{"formula": "Cu3Au-type VPt3", "case": "-3% uniaxial deformation along [001]", "xc": "GAM", "remark": "without LO-TO splitting", "highest zone-center phonon frequency [cm⁻¹]": 216}
{"formula": "tetragonal Ge4 Ir3 Pt1", "sg": "#123", "xc": "PBEsol", "remark": "without LO-TO splitting", "highest zone-center phonon frequency [cm⁻¹]": 244}
{"formula": "hexagonal S1 Se1 Tl1 Y1", "sg": "#187", "case": "-3.6% uniaxial deformation along [0001]", "xc": "PBEsol", "remark": "without LO-TO splitting", "highest zone-center phonon frequency [cm⁻¹]": 275}
{"formula": "cubic Fe4 Ti1 Zr1", "sg": "#216", "xc": "PBEsol", "remark": "doubtful; without LO-TO splitting", "highest zone-center phonon frequency [cm⁻¹]": 378}
{"formula": "CsK3S2", "sg": "P-4m2", "xc": "PBEsol", "remark": "without LO-TO splitting", "highest zone-center phonon frequency [cm⁻¹]": 182}
{"formula": "hexagonal Mo1 N5 Nb4", "sg": "#187", "xc": "HSE06", "remark": "without LO-TO splitting", "highest zone-center phonon frequency [cm⁻¹]": 641}
{"formula": "LaZnPb", "sg": "P63mc", "xc": "PBEsol", "remark": "without LO-TO splitting", "highest zone-center phonon frequency [cm⁻¹]": 165}
{"formula": "tetragonal Ca1 Ge3 Ir1", "sg": "#107", "xc": "PBEsol", "remark": "without LO-TO splitting", "highest zone-center phonon frequency [cm⁻¹]": 255}
{"formula": "Na4Ta3NbO12", "sg": "Im-3m", "xc": "r2SCAN", "remark": "without LO-TO splitting", "highest zone-center phonon frequency [cm⁻¹]": 950}
{"formula": "tetragonal Ni1 Ti2 Zr1", "sg": "#123", "xc": "r2SCAN", "remark": "without LO-TO splitting", "highest zone-center phonon frequency [cm⁻¹]": 254}
{"formula": "cubic niobium(II) oxide", "sg": "#221", "case": "+1% uniaxial deformation along [111]", "xc": "r2SCAN", "remark": "without LO-TO splitting", "highest zone-center phonon frequency [cm⁻¹]": 489}
{"formula": "cubic CsCdCl3", "sg": "Pm-3m", "xc": "r2SCAN", "remark": "without LO-TO splitting", "highest zone-center phonon frequency [cm⁻¹]": 235}
{"formula": "rhombohedral Ni1 Pt1", "sg": "#166", "xc": "PBEsol", "remark": "without LO-TO splitting", "highest zone-center phonon frequency [cm⁻¹]": 261}
{"formula": "MgHgZn3Se5", "sg": "R3m", "xc": "PET-MAD-S 1.6 (machine-learned potential)", "remark": "without LO-TO splitting", "highest zone-center phonon frequency [cm⁻¹]": 323}
{"formula": "orthorhombic Mg1 Pb4 S5", "sg": "#71", "xc": "PET-OMAD-S (machine-learned potential)", "remark": "without LO-TO splitting", "highest zone-center phonon frequency [cm⁻¹]": 258}
{"formula": "monoclinic As4 Ca5 Sr3", "sg": "#5", "xc": "PBEsol", "remark": "without LO-TO splitting", "highest zone-center phonon frequency [cm⁻¹]": 219}
{"formula": "orthorhombic N3 Sc2 Zr1", "sg": "#71", "xc": "HSE12s", "remark": "without LO-TO splitting", "highest zone-center phonon frequency [cm⁻¹]": 577}
{"formula": "tetragonal trilithium niobate", "sg": "#121", "xc": "PBEsol", "remark": "without LO-TO splitting", "highest zone-center phonon frequency [cm⁻¹]": 805}
{"formula": "monoclinic Ga2 In2 S1 Se3", "sg": "#6", "xc": "r2SCAN+D4", "remark": "without LO-TO splitting", "highest zone-center phonon frequency [cm⁻¹]": 302}
{"formula": "orthorhombic S1 Sn1 Te1", "sg": "#24", "case": "-1% uniaxial deformation along [100]", "xc": "HSE06", "remark": "without LO-TO splitting", "highest zone-center phonon frequency [cm⁻¹]": 336}
{"formula": "tetragonal Pd1 Ta1", "sg": "#129", "case": "+3% equibiaxial strain in (001)", "xc": "PET-OMat-S (machine-learned potential)", "remark": "without LO-TO splitting", "highest zone-center phonon frequency [cm⁻¹]": 176}
{"formula": "CrB-type YGe", "case": "-0.8% equibiaxial strain in (001)", "xc": "HSE06", "remark": "without LO-TO splitting", "highest zone-center phonon frequency [cm⁻¹]": 218}
{"formula": "GaAl3AsSb3", "sg": "P3m1", "xc": "PBEsol", "remark": "without LO-TO splitting", "highest zone-center phonon frequency [cm⁻¹]": 348}
{"formula": "rhombohedral Cd2 Hg1 S2 Se1", "sg": "#160", "case": "in the HgMg2S2Se lattice", "xc": "r2SCAN", "remark": "without LO-TO splitting", "highest zone-center phonon frequency [cm⁻¹]": 309}